First-principles data

Q: What does PBE give for Nb on the Hf site in HfTi<sub>2</sub>MoN<sub>4</sub> (P3m1, No. 156) (1 in 4)?
A: The a-axis length is 2.961 angstrom, the unit-cell edge length c is 10.74 angstrom, the avg. dopant–NN distance (6 neighbors) is 2.234 angstrom and the per-atom volume change ΔV/V<sub>0</sub> is -0.564 %.

Task: estimate the PET-MAD-S 1.6 (machine-learned potential) result for neutral Si on the Pt site (site 3 of 3) in IrPt<sub>3</sub>Si<sub>4</sub> (Pm, No. 6) (32-atom cell, from the pure elements).
Answer: defect formation energy 2.95 eV

Task: estimate the SevenNet-0 (machine-learned potential) result for AuZnGa (P-62m).
Answer: atomic volume 17.6 A^3/atom

Q: What does PBE+D3(BJ) give for Se on the F site in calcium difluoride (CaF<sub>2</sub>) (Fm-3m, No. 225) (1 in 16)?
A: The net spin magnetisation per cell is 1 Bohr magnetons and the maximum site-projected spin moment is 0.475 Bohr magnetons.

Q: What does rev-vdW-DF2 give for a nanosheet of WMoO<sub>6</sub> (Amm2, No. 38) (2 layers)?
A: The cleavage energy E<sub>cl</sub> is 0.30 J/m^2.

Task: estimate the PET-OMat-S (machine-learned potential) result for Pt<sub>2</sub>Li<sub>3</sub>AgH<sub>4</sub> (C2, No. 5) (remark: doubtful).
Answer: Hill-averaged shear modulus G<sub>H</sub> 20.38 GPa, aggregate Young's modulus Y (VRH) 54.33 GPa, maximum zone-centre vibrational frequency of the computational cell 1910 cm-1, Voigt-Reuss-Hill Poisson ratio ν<sub>VRH</sub> 0.333, polycrystalline longitudinal elastic wave velocity v<sub>l</sub> 3.151 km/s and isotropic aggregate V<sub>S</sub> 1.578 km/s

Task: estimate the PBEsol result for tau-Co<sub>23</sub>B<sub>6</sub>.
Answer: E<sub>form</sub> -0.18 eV per atom

Q: What does revPBE give for the (11-20) surface of MgCdS2 (R-3m) (15.2 Å film) (remark: doubtful: it includes the strain energy of another functional's geometry)?
A: The surface energy σ is 0.58 J/m^2.